Computed values

transition-state theory on rev-vdW-DF2//r²SCAN+rVV10 run on OH-terminated disordered RuO2 layer on Ru(0001) at 3.8 OH/nm², modelling native ruthenium oxide, reaction [C4H9O3P]H* + Ru(EtCp)2 → [C4H9O3P]Ru(EtCp)* + EtCpH (Ru(EtCp)2 = bis(ethylcyclopentadienyl)ruthenium) at a full inhibitor layer of butylphosphonic acid (bound by BuPO3H2 + OH* → PC4H10O3* + H2O; 3.8 per nm²), less one molecule per cell,, at a gas pressure of 10 Pa, in a 1.57 nm² simulation cell (remark: not checked against measurements; its electronic state is in doubt; one patch of a glass that a learned potential made; the reference layer relaxed to a lower form; with estimated vibrations) finished: Arrhenius-form activation energy for release of the gaseous product from the surface at 250 °C = 1.06 eV, base-10 logarithm of the product desorption rate constant in s⁻¹ at 250 °C = 7.8
transition-state theory on optB88-vdW//r²SCAN+rVV10 run on α-cristobalite SiO2(101) with 4.9 single silanols per nm², reaction Mo(CO)6 → Mo(CO)5* + CO, 1.63 nm² cell, gas at 10 Pa (remark: not checked against measurements) finished: Arrhenius-form activation energy for release of the gaseous product from the surface at 250 °C = 0.15 eV, base-10 logarithm of the product desorption rate constant in s⁻¹ at 250 °C = 12.4
transition-state theory on HSE06-D3(BJ)//r²SCAN+rVV10 run on a-Si2N2O with NH2, OH and NH surface densities of 1.7, 3.4 and 3.4 nm⁻², reaction O-H* + RuCp2 → O-Ru(C5H5)* + CpH (RuCp2 = bis(cyclopentadienyl)ruthenium), at a gas pressure of 10 Pa, in a 1.18 nm² simulation cell (remark: not checked against measurements; its edge-sharing tetrahedra may be unusually reactive; one patch of a glass that a learned potential made; the slab has a lower form) finished: Arrhenius-form activation energy for release of the gaseous product from the surface at 250 °C = 1.41 eV, base-10 logarithm of the product desorption rate constant in s⁻¹ at 250 °C = 5.3
transition-state theory on r²SCAN+rVV10 run on bare Ru(0001), reaction CH3S* + H2O → MeSH + OH* at a full inhibitor layer of methanethiol (bound by MeSH → CH3S* + ½ H2; 6.3 per nm²), 1.57 nm² cell, gas at 10 Pa (remark: this method missed its lab check on layers' densities and losses) finished: Arrhenius-form activation energy for release of the gaseous product from the surface at 250 °C = 1.10 eV, log10 of the prefactor of desorption of the gaseous product in s⁻¹ at 250 °C = 17.4, base-10 logarithm of the product desorption rate constant in s⁻¹ at 250 °C = 6.7
transition-state theory on HSE06-D3(BJ)//r²SCAN+rVV10 run on a-TiO2:OH (4.1 per nm²) with O-Mo(CO)3(cht·H)* from the O-H* + Mo(cht)(CO)3 step, reaction Mo(CO)3(cht·H)* + H2 → Mo(CO)2(cht·H)(H2)* + CO, at a gas pressure of 10 Pa, in a 1.46 nm² simulation cell (remark: not checked against measurements; one patch of a glass that a learned potential made) finished: Arrhenius-form activation energy for release of the gaseous product from the surface at 250 °C = 0.26 eV, base-10 logarithm of the product desorption rate constant in s⁻¹ at 250 °C = 13.0
transition-state theory on optB88-vdW//r²SCAN+rVV10 run on clean (111) surface of copper, reaction C8H18O3P* + H2O → OctPO3H2 + OH* at a full inhibitor layer of octylphosphonic acid (bound by OctPO3H2 → PC8H18O3* + ½ H2; 5.4 per nm²), at a gas pressure of 10 Pa, in a 1.48 nm² simulation cell (remark: r2SCAN+rVV10 missed its lab check on layers' densities and losses; other bonds change too; with estimated vibrations) finished: Arrhenius-form activation energy for release of the gaseous product from the surface at 250 °C = 1.39 eV, base-10 logarithm of the product desorption rate constant in s⁻¹ at 250 °C = 10.1
transition-state theory on r²SCAN+rVV10 run on amorphous HfO2 surface bearing 6.7 OH groups per nm², reaction O-H* + SiMe2(nOct)(NMe2) → O-SiMe2(nOct)* + HNMe2 (SiMe2(nOct)(NMe2) = (dimethylamino)dimethyl(octyl)silane), at a gas pressure of 10 Pa, in a 2.39 nm² simulation cell (remark: not checked against measurements; one patch of a glass that a learned potential made) finished: Arrhenius-form activation energy for release of the gaseous product from the surface at 250 °C = 0.57 eV, log10 of the prefactor of desorption of the gaseous product in s⁻¹ at 250 °C = 16.2, base-10 logarithm of the product desorption rate constant in s⁻¹ at 250 °C = 10.8
transition-state theory on optB88-vdW//r²SCAN+rVV10 run on amorphous Al2O3 surface bearing 7.2 OH groups per nm², reaction O-H* + Ru(acac)2(CO)2 → O-Ru(acac)(CO)2* + Hacac (Ru(acac)2(CO)2 = bis(acetylacetonato)dicarbonylruthenium), at a gas pressure of 10 Pa, in a 2.22 nm² simulation cell (remark: not checked against measurements; one patch of a glass that a learned potential made; the slab has a lower form) finished: Arrhenius-form activation energy for release of the gaseous product from the surface at 250 °C = 1.52 eV, base-10 logarithm of the product desorption rate constant in s⁻¹ at 250 °C = 4.3